V-on-Mo substitutional defect in freestanding 1L-MoS₂ (2H, biaxial strain ε = +2%); HSE06; favored charge state with the Fermi energy at the gap centre: -1 e; stable charge state, max.: 0.00 e; lowest stable charge state: -1 e
Nb on W's site in free-standing monolayer WSe2 (2H) under 2% biaxial tension; HSE06; favored charge state with the Fermi energy at the gap centre: -1 e; stable charge state, max.: 0.00 e; lowest stable charge state: -1 e
Hf substitution at W paired with a neighbouring H adatom, free-standing 2D 2H-WS₂; HSE06; favored charge state with the Fermi energy at the gap centre: -1 e; stable charge state, max.: 0.00 e; lowest stable charge state: -1 e